Calculated properties

crystal  system  theory  result
gas-phase protonolysis TS for HfI₄ + HBr → HfBrI₃ + HI  S = 0 pathway  ωB97X-D3(BJ)  imaginary frequency magnitude 401 1/cm; I–Br bond length (additional bond between the reactants) 3.42 Å; MBO of the extra I–Br bond between the two reactants 0.12; sum of Hirshfeld charges on the atoms of the first reactant -0.01 e
the transition state of the gas-phase protolysis SiI2(CH3)(N(CH3)2) + HI → SiI3N(CH3)2 + CH4  singlet path  ωB97X-D3(BJ)  imaginary frequency magnitude 243 1/cm; Si–H bond length (additional bond between the reactants) 1.85 Å; MBO of the extra Si–H bond between the two reactants 0.19; sum of Hirshfeld charges on the atoms of the first reactant 0.38 e
the transition state of the gas-phase protolysis SiH2I2 + CH3C(O)OH → SiHI2OC(CH3)(O) + H2  singlet path  ωB97X-D3(BJ)  imaginary frequency magnitude 1060 1/cm; Si–H bond length (additional bond between the reactants) 2.23 Å; MBO of the extra Si–H bond between the two reactants 0.13; sum of Hirshfeld charges on the atoms of the first reactant -0.16 e
second transition state in the aqueous cleavage of the Zr-N bond of ZrF3-NHZr(OH)3 (a cluster model of the oxidised surface of a nitride of Zr) by F⁻  3 further explicit waters, etchant at 1 mol/L, a path on which the metal first binds the new group; at this point: Zr-N breaks  B3LYP-D4/C-PCM  imaginary frequency magnitude 78 1/cm
the first transition state in the aqueous cleavage of the In-Sb bond of InCl2(H2O)-SbH2 (a cluster model of InSb) by acid hydrolysis with H3O⁺  3 further explicit waters, etchant at 1 mol/L, hydrolysis; at this point: 2 H transfers  B3LYP-D4/C-PCM  imaginary frequency magnitude 696 1/cm
the first transition state in the aqueous cleavage of the In-O bond of In(OH)2(H2O)-OIn(OH)2(H2O) (a cluster model of In2O3) by NH3  3 further explicit waters, etchant at 1 mol/L, a path on which the metal first binds the new group; at this point: In-N forms  B3LYP-D4/C-PCM  imaginary frequency magnitude 124 1/cm; entering group–reaction centre–leaving group angle 64 degrees
transition state of the gas-phase reaction Mo(N(CH3)2)4 + cyclo[NHSiH2NHSiH2] → Mo(cyclo[NSiH2NHSiH2])(N(CH3)2)3 + HN(CH3)2  singlet path; second reactant: a molecular model of a silazane ring of two Si; surface modeled: silicon nitride  ωB97X-D3(BJ)  imaginary frequency magnitude 1162 1/cm; sum of Hirshfeld charges on the atoms of the first reactant 0.19 e
the transition state of the gas-phase protolysis RhCp(CO)2 + HBr → RhBr(CO)2 + CpH  singlet path  ωB97X-D3(BJ)  imaginary frequency magnitude 1154 1/cm; sum of Hirshfeld charges on the atoms of the first reactant 0.42 e
transition structure for formation of PtH(CH₂CHCH₂) and GeH₃CH₂CHCH₂ via gas-phase ligand exchange of Pt(CH₂CHCH₂)₂ with GeH₄  singlet pathway, elementary step 1 of 2  ωB97X-D3(BJ)  imaginary frequency magnitude 68 1/cm; Pt–Ge bond length (additional bond between the reactants) 2.83 Å; MBO of the extra Pt–Ge bond between the two reactants 0.24; sum of Hirshfeld charges on the atoms of the first reactant 0.02 e